Calculated properties

* CrOCl [Pmmn], 2D form, 1 layer: r2SCAN+rVV10 average electron effective mass 1.18 m_0
* InAlGa4As6 [P3m1]: GGA-PBEsol (remark: doubtful: the gap is so narrow that the bands may be inverted) average electron effective mass 0.03 m_0
* Sr4Zr3SnO12 [P4/m]: GGA-PBE average electron effective mass 0.49 m_0
* CaCdSn2O6 [R3]: mBJ average electron effective mass 0.37 m_0
* ScInN2 [P2/m]: r²SCAN average electron effective mass 0.48 m_0
* Ba4Hf2ZrPbO12 [I4/mmm]: GGA-PBE average electron effective mass 0.56 m_0
* WMoTe4 [C2/m]: rev-vdW-DF2 (remark: doubtful) average electron effective mass 0.47 m_0
* Be2Br3Cl [Cm]: LDA average electron effective mass 0.30 m_0
* LaSiGeTaO8 [I-4m2]: GGA-PBE (remark: doubtful) average electron effective mass 2.20 m_0
* CsK3Se2S4 [Cm]: GGA-PBEsol average electron effective mass 0.60 m_0
* Cd2PbHg3S3Se3 [P31m]: r²SCAN average electron effective mass 0.10 m_0
* 3R-MoS2, 2D form, 1 layer: rev-vdW-DF2 average electron effective mass 0.47 m_0
* YSc7In4N12 [I4mm]: r²SCAN average electron effective mass 0.30 m_0
* CsRbSnBrCl5 [Imm2]: rev-vdW-DF2 average electron effective mass 0.54 m_0
* RbGeCl3 [P21/m]: GGA-PBEsol average electron effective mass 0.99 m_0
* InGaS2 [P63mc]: rVV10 average electron effective mass 0.12 m_0